Computed values

With DFT-r2SCAN, we obtain for LiCa2RuO6 (space group I4/m) (-0.8% uniaxial strain along [110]) a calculated band gap Eg of 0.00 eV.